Calculated properties

compound; case; functional; remark; ¹⁷O quadrupole coupling C_Q (eQV_zz/h) [MHz]
a-InGaZnO4; "O atom (bonded to 1 In, 1 Ga and 1 Zn; to 1 In, 1 Ga and 2 Zn without the defect; 3.66 Å from the defect) at an O vacancy (charge +2; the missing O was bonded to 1 Ga and 2 Zn; nearest metals Zn at 1.9 Å, Ga at 2.1 Å, Zn at 2.6 Å, Zn at 2.8 Å and Zn at 3.3 Å)"; LAK on r²SCAN geometries; "such values missed their lab check; a learned potential made the glass"; 3.41